We ran r2SCAN+rVV10 with independent particles and HSE06's gap, at long wavelengths on Ge₂SeS₂ (Cc) (gap: HSE06, wavelength: 589, thickness: 500) and found that its index of refraction n(λ → ∞) at the independent-particle level is 2.539 and its zero-frequency birefringence at the independent-particle level is 0.464. When Ag₂HgGeTeS₃ (Cm) (gap: own, wavelength: 2000, thickness: 500) is calculated with r2SCAN with independent particles and r2SCANh's gap, at long wavelengths, the index of refraction n(λ → ∞) at the independent-particle level is 2.84 and the zero-frequency birefringence at the independent-particle level is 0.148. When CdGaSbTe (Pmn21) (gap: HSE06, wavelength: 589, thickness: 500) is calculated with r2SCAN with independent particles and HSE06's gap, at long wavelengths, the index of refraction n(λ → ∞) at the independent-particle level is 3.22 and the zero-frequency birefringence at the independent-particle level is 0.055. When TiNb₃O₆ (R3̄) (gap: HSE06, wavelength: 589, thickness: 500) is calculated with r2SCAN with independent particles and HSE06's gap, at long wavelengths, the index of refraction n(λ → ∞) at the independent-particle level is 3.043 and the zero-frequency birefringence at the independent-particle level is 0.169. We ran r2SCAN with independent particles and r2SCANh's gap, at long wavelengths on SnWO4 (Pnna) (gap: own, wavelength: 589, thickness: 500) and found that its index of refraction n(λ → ∞) at the independent-particle level is 2.484 and its zero-frequency birefringence at the independent-particle level is 0.216. We ran r2SCAN with independent particles and HSE06's gap, at long wavelengths on K₂HgSnTe₄ (I4̄2m) (gap: HSE06, wavelength: 589, thickness: 500) and found that its index of refraction n(λ → ∞) at the independent-particle level is 2.808 and its zero-frequency birefringence at the independent-particle level is 0.392. We ran r2SCAN with independent particles and HSE06's gap, at long wavelengths on AlGeO3 (P-31m) (gap: HSE06, wavelength: 171, thickness: 500) and found that its index of refraction n(λ → ∞) at the independent-particle level is 1.78 and its zero-frequency birefringence at the independent-particle level is 0.042. When calcite-type FeBO3 (R-3c) (gap: own, wavelength: 1150, thickness: 200) is calculated with r2SCAN+U with independent particles and r2SCAN+U's gap, at long wavelengths, the index of refraction n(λ → ∞) at the independent-particle level is 2.16 and the zero-frequency birefringence at the independent-particle level is 0.076. As measured, it has a refractive index of 2.1 (calcite type, single crystal, at 525 nm).